Computed values

[RPBE] zinc blende AlP [F-43m, no. 216]: static relative permittivity = 10.3; vs experiment: static permittivity = 9.8 (zincblende)
[DFT (PBEsol)] Co2TaTi [P4/mmm, no. 123]: near-Fermi-level density of states (DOS, window half-width ≈ 0.2 eV) = 0.864 states/eV per atom, mean carrier speed at the Fermi energy = 2.705 10⁵ m/s
[DFT (PBE)] HfO8SiZr2 [P-42m, no. 111], under an applied pressure of 7.5 GPa (remark: doubtful): harmonic mean of the directional hole effective masses = 2.658 mₑ
[DFT (PBEsol)] ordered Sn0.625Si0.375 [P3m1, no. 156]: density = 4.930 g/cc, average nearest-neighbor distance ⟨d_NN⟩ = 2.585 Å, a = 4.297 Å, c lattice constant = 14.28 Å, mean distance between the tin site and the 4 closest atoms = 2.727 Å
[DFT (PBEsol)] FePd [P-3m1, no. 164]: volume = 13.3 Å^3/atom
[SevenNet-0+D3(BJ) (machine-learned potential)] As5O12Sb3 [P1, no. 1]: volume = 16.2 Å^3/atom
[DFT (PBE)] spinel CdIn2Se4, uniaxial strain ε = +0.8% along [111]: volume = 27.8 Å^3/atom
[PET-OMat-S (machine-learned potential)] ordered Ir2Ge0.5Si0.5 [R-3m, no. 166]: bulk modulus = 232 GPa